Computed values

[PBE0] monoclinic MgAg₂GeSe₄ (space group C2, No. 5): strong-absorption edge at α = 10 × 10⁴ cm⁻¹ = 3.093 eV, reflectance at 589 nm = 20.50 %, RI at 589 nm = 2.655, extinction coefficient at 589 nm = 0.000, RI at 193 nm = 2.251, extinction coefficient at 193 nm = 1.368